Crystal, Symmetry, Theory, Formation energy [eV per atom]
Ti5O9(OH)2, C2, DFT (r2SCAN), -2.9
Nb3B5, P-62m, DFT (r2SCAN), -0.7